DFT results

CaIrPtSi2 in I-4m2 by DFT-r2SCAN => heat of formation -0.97 eV/atom